First-principles data

formula, space group, case, method, remark, result
hexagonal In3Sn3Y10, "P-62m, #189", "neutral Y vacancy (next to 3 In, 3 Sn and 2 Y), 32-atom cell", HSE06, -, density of electronic states g(E) within roughly 0.4 eV on either side of the Fermi level 0.658 states/eV per atom
orthorhombic Al4CuNiW2, "Pmmm, #47", -, r²SCAN, -, ρ_calc 9.002 g cm⁻³; mean NN distance 2.579 angstrom; mean W–neighbor distance (14 nearest neighbors) 2.920 angstrom
tetragonal GdMnSi, "P4/nmm, #129", "Ge-for-Si substitution, 1 in 8", r²SCAN, doubtful: the cell isn't fully relaxed, energy of substitution -0.20 eV
Cu2HgSiS2Se2, Fmm2, "Ge substituting for Si, 1 in 4", PBEsol, -, energy of substitution 0.63 eV
tetragonal Pd4Ti(001) surface, "I4/m, #87", 7.7 Å film, r²SCAN, -, theoretical VBM–CBM gap 0.00 eV
tetragonal Ge3N4O3Y2(100) surface, "P-421m, #113", 3.9 Å film, HSEsol, -, theoretical minimum direct band gap 2.964 eV
tetragonal GaRh5S8, "I-4m2, #119", "neutral Rh vacancy (6-fold site), 28-atom cell, from the pure elements", PBEsol, -, ΔEf 1.43 eV
rhombohedral InSSbSn, "R3m, #160", "Ga-for-In substitution, 1 in 8", PBEsol, -, energy of substitution -0.02 eV